Q: What does HSE06 give for a film, in (110) orientation, of AlCuCoIr (~8 Å thick, outermost Al replaced by Ru)?
A: The magnetic moment per atom is 0.8 μB per atom.

Q: What does vdW-DF-cx give for the (110) surface of Sc4AgCu (P4/mmm) (9.1 Å film)?
A: The magnetic moment per atom is 0.0 μB per atom.

Q: What does r²SCAN+D3(BJ) give for a neutral Cd vacancy defect (site 2 of 3) in trigonal ZnHg2Cd3S6 (P3m1, No. 156) (48-atom supercell, elemental reference states) (remark: doubtful)?
A: The defect formation energy is 4.1 eV.

Task: estimate the MACE-MPA-0 (machine-learned potential) result for an Al-on-Fe substitution (next to 2 Co, 4 Fe, 2 Ni and 4 Pt) in orthorhombic Ni3Pt4Co3Fe6 (Cmmm, No. 65) (1/12 substitution).
Answer: substitution energy E_sub -1.2 eV

Q: What does PBEsol give for a (001) slab of orthorhombic Pd2Ge3 (Pnma, No. 62) (6.3 Å thick layer)?
A: The work function Φ is 4.4 eV.

Q: What does PBEsol give for hexagonal AlZr4C2Sb (P-6m2, No. 187)?
A: The atomic volume is 17 Å³/atom.

Task: estimate the PBEsol result for a Cd-on-Al substitution in chalcopyrite silver aluminium telluride (1/8 substitution).
Answer: substitution energy E_sub 0.8 eV

Q: What does LDA give for a neutral native Ga interstitial in monoclinic Al5GaSc2N8 (Cm, No. 8) (32-atom supercell, elemental reference states) (remark: doubtful: it includes the strain energy of another functional's geometry)?
A: The defect formation energy is 6.9 eV.

Task: estimate the HSE06 result for a (11-20) slab of hexagonal CoIr3 (P-6m2, No. 187) (8.1 Å thick layer).
Answer: computed energy band gap 0.0 eV

Task: estimate the r2SCAN result for tetragonal BiAgF4 (I41md, No. 109).
Answer: average electron effective mass 2.32 mₑ

Task: estimate the r2SCAN result for tetragonal AlCuCr (P4/nmm, No. 129).
Answer: a-axis lattice constant 2.942 Å and unit-cell parameter c 8.515 Å

Q: What does r2SCAN give for Ge substituting for B (site 2 of 2) in SrB4O7 (Pmn21) (1 in 16) (remark: doubtful: the cell isn't fully relaxed)?
A: The net spin magnetisation per cell is 1 μB and the largest atomic spin magnetic moment is 0.170 μB.

Q: What does HSE06 give for GeSi3 (Cmcm) (under +2.4% of biaxial strain in the (010) plane)?
A: The computed max. energy gap near E_F is 0.733 eV and the computed gap between the highest occupied and lowest unoccupied levels is 0.733 eV.

Task: estimate the r2SCAN result for tetragonal NiUSb2 (P4/nmm, No. 129).
Answer: computed energy band gap 0.0 eV

Task: estimate the PET-OMat-S (machine-learned potential) result for a neutral S vacancy defect in tetragonal SnAgBaNaS4 (I-4, No. 82) (32-atom supercell, elemental reference states).
Answer: defect formation energy 1.4 eV

Task: estimate the r2SCAN result for cubic Sn2Ca6O (Fm-3m, No. 225).
Answer: average electron effective mass 0.13 mₑ

Task: estimate the r2SCAN result for a neutral Ba vacancy defect in cubic TaTiBa2O6 (Fm-3m, No. 225) (40-atom supercell, elemental reference states).
Answer: defect formation energy 3.5 eV

Task: estimate the LAK result for a neutral In vacancy defect (site 2 of 2) in rhombohedral PbIn2CaBr6 (R3, No. 146) (30-atom simulation cell).
Answer: net spin magnetisation per cell 1 μB and largest atomic spin magnetic moment 0.373 μB

In experiments on CdAs2 (I4122), the band gap is 1.0 eV (298 K).
Q: What does HSE06 give for tetragonal CdAs2 (cadmium diarsenide) (I4122, No. 98)?
A: The computed max. energy gap near E_F is 0.945 eV and the computed gap between the highest occupied and lowest unoccupied levels is 0.945 eV.

Q: What does r²SCAN+D3(BJ) give for a (100) slab of tetragonal Zn3Mg2S4Se (I-4m2, No. 119) (5.8 Å thick layer) (remark: doubtful: it includes the strain energy of another functional's geometry)?
A: The γ_surf is 0.7 J m-2.

Q: What does mBEEF give for a (001) slab of orthorhombic IrCa2Sr (Cmcm, No. 63) (18.4 Å thick layer)?
A: The electronic DOS in a window of about ±0.2 eV centered on the Fermi energy is 0.490 states/eV per atom.

Q: What does LDA give for triclinic InPtF6 (P-1, No. 2)?
A: The electronic DOS in a window of about ±0.4 eV centered on the Fermi energy is 0.338 states/eV per atom.

Task: estimate the HSE06 result for a (110) slab of tetragonal Ag2RhMg3 (P4/mmm, No. 123) (11.2 Å thick layer) (remark: doubtful: it includes the strain energy of another functional's geometry).
Answer: γ_surf 1.1 J m-2

Task: estimate the PBEsol result for Bi substituting for Hg in Hg3AsS4Br (P63mc) (1 in 12).
Answer: a-axis lattice constant 7.499 Å, unit-cell parameter c 9.235 Å, average distance from the dopant site to its 3 nearest neighbors 2.739 Å and relative change in mean atomic volume 1.609 %

Q: What does PBEsol give for a Pt-on-Ag substitution in tetragonal SnAgAu2 (P4/mmm, No. 123) (1/8 substitution)?
A: The electronic DOS in a window of about ±0.4 eV centered on the Fermi energy is 0.294 states/eV per atom.

Q: What does PBEsol+SOC give for a (100) slab of tetragonal CuCeOTe (P4/nmm, No. 129) (4.0 Å thick layer)?
A: The electronic DOS in a window of about ±0.2 eV centered on the Fermi energy is 2.087 states/eV per atom, the largest atomic spin magnetic moment is 0.859 μB and the max. abs. orbital moment on a single atom is 1.033 μB.

Q: What does LDA give for orthorhombic AlGa5InP7 (Imm2, No. 44)?
A: The computed max. energy gap near E_F is 1.307 eV and the computed gap between the highest occupied and lowest unoccupied levels is 1.307 eV.

Q: What does PBEsol give for a Mg-on-In substitution (site 2 of 3) in monoclinic In3PAs2 (P21, No. 4) (1/12 substitution)?
A: The substitution energy E_sub is 0.0 eV.

Task: estimate the r²SCAN+D3(BJ)+SOC result for neutral H at an interstitial site in tetragonal Ga6PtSr (P4/mmm, No. 123) (32-atom supercell, elemental reference states) (remark: doubtful: it includes the strain energy of another functional's geometry).
Answer: defect formation energy 0.4 eV

Q: What does r2SCAN give for a (010) slab of monoclinic Au4PdSc (C2/m, No. 12) (8.6 Å thick layer)?
A: The average nearest-neighbor distance ⟨d_NN⟩ is 2.821 Å, the slab thickness between the outermost nuclei is 7.206 Å and the shortest interatomic distance is 2.814 Å.

Q: What does r²SCAN+SOC give for a neutral Mg-on-Al antisite (site 2 of 4) in trigonal Al8LaMg3 (P3, No. 143) (36-atom simulation cell)?
A: The electronic DOS in a window of about ±0.4 eV centered on the Fermi energy is 0.405 states/eV per atom.

Q: What does PBEsol give for orthorhombic Sn2CdPbTe3Se (Pmmm, No. 47)?
A: The crystal density is 7.168 g/cm³, the average nearest-neighbor distance ⟨d_NN⟩ is 2.998 Å, the a-axis lattice constant is 4.326 Å, the b is 6.280 Å, the unit-cell parameter c is 8.687 Å and the average distance d_avg from Se to the 6 nearest atoms is 3.018 Å.